First-principles data

## CsGaCr2O8 (P-3m1)
r2SCAN results
me* (∥ ab): 5.1 m_e
electron effective mass me* along the c direction: 11 m_e